Simulation summary

GFN1-xTB (tight binding) run on trigonal ordered Ge0.25Si0.75C [P3m1, trigonal], in the PbSi3C4 lattice finished: Hill-averaged shear modulus G_H = 115.5 GPa, polycrystalline Young's modulus (Hill) = 267.7 GPa, elastic modulus C11 = 305.0 GPa, elastic modulus C12 = 64.27 GPa, elastic modulus C13 = 32.13 GPa
rVV10 run on trigonal GST-225 finished: average volume per atom = 31.6 Å³ per atom
DFT-PBE run on trigonal ordered In0.5Ga0.5P0.5Sb0.5 [P3m1, trigonal], +1.6% (0001) biaxial strain, out-of-plane dimension fixed finished: nearest-neighbor distance averaged over all atoms = 2.621 angstrom, minimum first-shell distance around P = 2.590 angstrom, distance from P to its farthest first-shell neighbor = 2.590 angstrom
SevenNet-0 (machine-learned potential) run on rhombohedral ScGaAl2O6 (scandium gallium aluminum oxide) [R3, rhombohedral] finished: K_0 = 205 GPa